Crystal & Case & Functional & Remark & Result \\
\hline
porous organosilica glass (SiCOH) with Me/Si = 2/3 (simulation cell: Si27C18O45H54) & reaction Si-O + CH3OH → Si-OCH3 + H-O of one molecule with one Si-O bond, at one 1.64 Å bond picked for a low transition state, with the attacked Si bonded to 3 O and 1 C, and the leaving O to 2 Si at an angle of 128° to the bond & r2SCAN on r2SCAN+rVV10 geometries & the same calculation in r2SCAN+rVV10 missed its lab check on reaction energies; the glass is a bond-switching model & E(product) − E(empty glass) − E(free molecule) -0.19 eV \\
the aqueous cleavage of the Si-Br bond of Si(SiH3)3-Br (a cluster model of silicon after a halogen's etch) by acid hydrolysis with H3O⁺ & 6 further explicit waters, etchant at 1 mol/L, associative path & LC-ωPBE-D3(BJ)/SMD//B3LYP-D4 & this method missed its lab check; probably too high, as the hydronium must stay beside the bond & effective activation Gibbs energy at 25 °C (maximum rise above the lowest preceding minimum, reactants included) 39.6 kJ/mol; log10 of the pseudo-first-order Eyring rate constant per bond in s⁻¹ at 25 °C and 1 mol/L etchant 5.9 \\